Computed values

* NiRe₂O₈ (nickel(II) perrhenate) (P3̄m1, No. 164): r2SCAN+U (remark: the magnetic order is undecided) net magnetization 0.18 Bohr magnetons per atom
* Zr₂CuSb₃ (P4̄m2, No. 115): DFT-r2SCAN net magnetization 0.00 Bohr magnetons per atom
* Cu₄TiS₄ (I4̄2m, No. 121): DFT-PBE net magnetization 0.00 Bohr magnetons per atom
* TeOF2 (P41): r2SCAN+rVV10 net magnetization 0.00 Bohr magnetons per atom
* ScTaCo6B4 (P6/mmm): DFT-r2SCAN net magnetization 0.00 Bohr magnetons per atom
* Rb₂LiDyBr₆ (Fm3̄m, No. 225): r2SCAN+rVV10 (remark: 4f moments left out) net magnetization 0.00 Bohr magnetons per atom
* ThRhIrZn (P4/nmm, No. 129): DFT-r2SCAN net magnetization 0.00 Bohr magnetons per atom
* NiNbO₄ (C2/m, No. 12): r2SCAN+U net magnetization 0.17 Bohr magnetons per atom
* Ti3AuO (Pm-3m): DFT-PBE net magnetization 0.23 Bohr magnetons per atom
* HgHf(BO₃)₂ (R3̄, No. 148): r2SCANh net magnetization 0.00 Bohr magnetons per atom
* NaH₃F₄ (P6₃22, No. 182): r2SCAN+rVV10 net magnetization 0.00 Bohr magnetons per atom
* Ta₂BBr₂ (P3̄m1, No. 164): r2SCAN+rVV10 net magnetization 0.00 Bohr magnetons per atom
* EuLuCuTe₃ (Cmcm, No. 63): r2SCAN+rVV10 net magnetization 1.17 Bohr magnetons per atom
* KBaIrP₂ (Cmcm, No. 63): DFT-PBE net magnetization 0.00 Bohr magnetons per atom
* NbO (Pm-3m): DFT-PBE net magnetization 0.00 Bohr magnetons per atom
* PdBrCl (P1̄, No. 2): optB86b-vdW net magnetization 0.00 Bohr magnetons per atom
* PbBiTe₂Br (Pnma, No. 62): r2SCAN+rVV10 net magnetization 0.00 Bohr magnetons per atom
* LiSmS₂ (R3̄m, No. 166): r2SCAN+rVV10 (remark: 4f moments left out) net magnetization 0.00 Bohr magnetons per atom
* KUOF₅ (I4mm, No. 107): r2SCAN+rVV10 net magnetization 0.00 Bohr magnetons per atom
* FeF3 (P21): r2SCAN+U net magnetization 0.00 Bohr magnetons per atom
* Li7Pr2C (P4/nmm): r2SCAN+rVV10 (remark: 4f moments left out) net magnetization 0.00 Bohr magnetons per atom
* Cs₂Co₂O₅ (Cccm, No. 66): r2SCAN+U net magnetization 0.00 Bohr magnetons per atom
* CoHBO3 (Cc): DFT-r2SCAN net magnetization 0.00 Bohr magnetons per atom
* CsTl₂LuF₆ (Pc, No. 7): DFT-PBE net magnetization 0.00 Bohr magnetons per atom
* LiNiFe₂O₄ (P1, No. 1): r2SCAN+U net magnetization 0.88 Bohr magnetons per atom
* Eu₂O₂Br (C2/m, No. 12): r2SCAN+rVV10 (remark: the magnetic order is undecided) net magnetization 2.60 Bohr magnetons per atom
* ZrGe₂O₆ (P3̄1m, No. 162): DFT-PBE net magnetization 0.00 Bohr magnetons per atom
* ErPdZn (P6̄2m, No. 189): DFT-PBE (remark: 4f moments left out) net magnetization 0.00 Bohr magnetons per atom
* YXeBr₃ (I4₁32, No. 214): r2SCAN+rVV10 net magnetization 0.00 Bohr magnetons per atom
* MnFe2P6 (Pnnm): DFT-PBE net magnetization 0.11 Bohr magnetons per atom
* CsBiO₂ (P2₁/c, No. 14): DFT-r2SCAN net magnetization 0.00 Bohr magnetons per atom
* NeWI₃ (P6̄, No. 174): r2SCAN+rVV10 net magnetization 0.00 Bohr magnetons per atom